With HSE06, we obtain for Cs2BeCrSe4 in Fddd a theoretical Eg (direct) of 1.51 eV.
With HSE06, we obtain for Cs3MgZn2F9 in P-3m1 a theoretical Eg (direct) of 7.26 eV and a theoretical Eg^SOC of 7.19 eV.
With HSE06, we obtain for CsTcF6 in R-3m a theoretical Eg (direct) of 1.96 eV.
Calculations on Cu2FeGeTe4 in I-42m with r2SCAN+rVV10 yield a theoretical Eg (direct) of 0.57 eV and a theoretical Eg^SOC of 0.08 eV.